Computed values

We ran HSE06 on Na2Au2SnPbO4 (space group C2) and found that its calculated energy gap is 1.10 eV. We ran r2SCAN on MgZr3N (space group Pmmm) (biaxial ε_∥ = -2.4%, (100) plane) and found that its calculated energy gap is 0.00 eV. We ran MS0 on ScTaB4 (space group Immm) and found that its calculated energy gap is 0.00 eV. We ran HISS on WSCl4 (space group P-1) (P = 2 GPa) and found that its calculated energy gap is 3.04 eV. When NiZn8 (space group I4/mmm) (same cell size and shape as NiAg8) is calculated with r2SCAN+rVV10, the calculated energy gap is 0.00 eV. We ran DD-r2SCANH on NaMgCuSe2 (space group P2/c) and found that its calculated energy gap is 3.82 eV. We ran LAK on HfVW (space group P3m1) and found that its calculated energy gap is 0.00 eV. When Mg3BN3 (space group P4/mmm) (uniaxial [001] strain of +2.4%) is calculated with HSE06, the calculated energy gap is 1.43 eV.